DFT results

r2SCAN predicts that monoclinic KH2PO3S (Cm) has a refractive indices for light polarised (at θ = 48° from z and φ = 0° from x) of 1.581, a refractive indices for light polarised (along b) of 1.608 and a refractive indices for light polarised (at θ = 42° from z and φ = 180° from x) of 1.670. r2SCAN gives trigonal YScCF2 (P3m1) a refractive indices for light polarised (across c) of 2.756 and a refractive indices for light polarised (along c) of 2.021. r2SCAN predicts that rhombohedral Ag3WO3F3 (R3) has a refractive indices for light polarised (across c) of 2.064 and a refractive indices for light polarised (along c) of 1.870. r2SCAN predicts that rhombohedral bismuth magnesium indium oxide (BiMg2InO6) (R3) has a refractive indices for light polarised (across c) of 2.135 and a refractive indices for light polarised (along c) of 2.118. r2SCAN predicts that La2AgCuO2S2 (P-4m2) has a refractive indices for light polarised (across c) of 2.568 and a refractive indices for light polarised (along c) of 2.442. r2SCAN predicts that Sr3WN4 (Pmn21) has a refractive indices for light polarised (along a) of 2.153, a refractive indices for light polarised (along b) of 2.134 and a refractive indices for light polarised (along c) of 2.158. r2SCAN gives InAsSe3 (Cmc21) a refractive indices for light polarised (along a) of 3.878, a refractive indices for light polarised (along b) of 2.993 and a refractive indices for light polarised (along c) of 3.450. r2SCAN gives tetragonal magnesium zinc tungsten nitride (MgZn2WN4) (I-42m) a refractive indices for light polarised (across c) of 2.367 and a refractive indices for light polarised (along c) of 2.527. r2SCAN and r2SCAN+rVV10 gives defect chalcopyrite zinc indium telluride a refractive indices for light polarised (across c) of 2.966 and a refractive indices for light polarised (along c) of 2.934. r2SCAN predicts that triclinic Sc4Zr3O12 (scandium zirconate) (P1) has a refractive indices for light polarised (at θ = 47° from z and φ = 45° from x) of 2.123, a refractive indices for light polarised (at θ = 55° from z and φ = −86° from x) of 2.157 and a refractive indices for light polarised (at θ = 63° from z and φ = 163° from x) of 2.160. r2SCAN gives Sr2GeO4 (Pna21) a refractive indices for light polarised (along a) of 1.807, a refractive indices for light polarised (along b) of 1.793 and a refractive indices for light polarised (along c) of 1.789. r2SCAN predicts that HgZnS2 (Pmn21) has a refractive indices for light polarised (along a) of 2.635, a refractive indices for light polarised (along b) of 2.713 and a refractive indices for light polarised (along c) of 2.642. r2SCAN gives KYGeS4 (P21) a refractive indices for light polarised (at θ = 3° from z and φ = 0° from x) of 1.950, a refractive indices for light polarised (along b) of 2.190 and a refractive indices for light polarised (at θ = 87° from z and φ = 180° from x) of 2.240. r2SCAN predicts that orthorhombic potassium copper vanadium sulfide (KCu2VS4) (Ama2) has a refractive indices for light polarised (along a) of 2.306, a refractive indices for light polarised (along b) of 2.241 and a refractive indices for light polarised (along c) of 2.535. r2SCAN predicts that triclinic TaSeO5 (P1) has a refractive indices for light polarised (at θ = 80° from z and φ = 146° from x) of 1.842, a refractive indices for light polarised (at θ = 61° from z and φ = −118° from x) of 1.869 and a refractive indices for light polarised (at θ = 31° from z and φ = 38° from x) of 1.925. r2SCAN gives monoclinic Zr3O3N2 (Cm) a refractive indices for light polarised (at θ = 51° from z and φ = 0° from x) of 2.270, a refractive indices for light polarised (at θ = 39° from z and φ = 180° from x) of 2.344 and a refractive indices for light polarised (along b) of 2.353. r2SCAN predicts that tetragonal AgZn2BO4 (I-42m) has a refractive indices for light polarised (across c) of 2.092 and a refractive indices for light polarised (along c) of 2.041. r2SCAN and r2SCAN+rVV10 gives monoclinic AgP3Se6 (C2) a refractive indices for light polarised (at θ = 1° from z and φ = 0° from x) of 2.526, a refractive indices for light polarised (along b) of 3.403 and a refractive indices for light polarised (at θ = 89° from z and φ = 180° from x) of 3.504. r2SCAN gives orthorhombic lutetium yttrium oxide (LuY7O12) (I2_12_12_1) a refractive indices for light polarised (along a) of 1.940, a refractive indices for light polarised (along b) of 1.941 and a refractive indices for light polarised (along c) of 1.939. r2SCAN gives In2SeS (P3m1) a refractive indices for light polarised (across c) of 2.612 and a refractive indices for light polarised (along c) of 2.356. r2SCAN gives tetragonal Zr3GeO8 (I-42m) a refractive indices for light polarised (across c) of 2.216 and a refractive indices for light polarised (along c) of 2.131. r2SCAN gives orthorhombic magnesium cadmium sulfide (Mg2CdS3) (Fdd2) a refractive indices for light polarised (along a) of 2.062, a refractive indices for light polarised (along b) of 2.061 and a refractive indices for light polarised (along c) of 2.060. r2SCAN and r2SCAN+rVV10 predicts that MgZnSnSe4 (I-4) has a refractive indices for light polarised (across c) of 2.464 and a refractive indices for light polarised (along c) of 2.560. When SiC (6H, P63mc) is measured, the refractive index is 2.68 (at 620 nm, along c, 293 K). When SiC (phase not stated) is measured, the refractive index is 2.68 (at 496 nm, in the basal plane). r2SCAN gives 14H-carborundum a refractive indices for light polarised (across c) of 2.557 and a refractive indices for light polarised (along c) of 2.592.